First-principles data

rSCAN gives B1 zinc monoxide (remark: doubtful: it includes the strain energy of another functional's geometry) a heat of formation of -1.55 eV atom⁻¹. In experiments on ZnO (hexagonal, P63mc), the formation enthalpy is -83.36 kcal/mol, or -1.807 eV/atom (298 K). LDA gives GeO<sub>8</sub>SiSn<sub>2</sub> [No. 71] (remark: doubtful: it includes the strain energy of another functional's geometry) a heat of formation of -2.19 eV atom⁻¹.